DFT results

With optB88-vdW, we obtain for intermetallic SrPtZnAl₂ in I4mm a DOS within ~0.2 eV of E_F of 0.535 states/eV per atom. Calculations on the niobium rhodium antimonide NbRhSb in F4̄3m with DFT (r2SCAN) yield a DOS within ~0.2 eV of E_F of 1.429 states/eV per atom, an average Fermi velocity of 2.051 10⁵ m/s, a G_VRH of 36.30 GPa, a Hill Young's modulus E_H of 101.5 GPa, an elastic stiffness coefficient c11 of 215.0 GPa and an elastic stiffness coefficient c12 of 143.4 GPa. With DFT (PBEsol), we obtain for ScZrW4 in F-43m a DOS within ~0.2 eV of E_F of 0.659 states/eV per atom, a G_VRH of 82.91 GPa, a Hill Young's modulus E_H of 220.1 GPa, an elastic stiffness coefficient c11 of 303.1 GPa, an elastic stiffness coefficient c12 of 166.6 GPa and an elastic stiffness coefficient c44 of 94.41 GPa. With hybrid DFT (HSE06), we obtain for intermetallic Cu₂Al₃ in P3̄m1 (+2.4% shear deformation between [112̄0] and [0001]) a DOS within ~0.2 eV of E_F of 0.211 states/eV per atom, an energy difference ΔE with respect to the unstrained lattice of 1.718 meV atom⁻¹ and a stress in shear of 1.302 GPa. Calculations on the titanium vanadium indium carbide TiVInC in P3̄m1 with hybrid DFT (HSE06) yield a DOS within ~0.2 eV of E_F of 0.473 states/eV per atom. Calculations on HfAg2 in P4/nmm with PBEsol+SOC (remark: doubtful) yield a DOS within ~0.2 eV of E_F of 0.268 states/eV per atom. With LAK, we obtain for intermetallic Ta₄Mo in R3̄m a DOS within ~0.2 eV of E_F of 1.010 states/eV per atom. Calculations on Nb2PtS4Se2 in P3m1 with DFT (LDA) yield a DOS within ~0.2 eV of E_F of 0.492 states/eV per atom.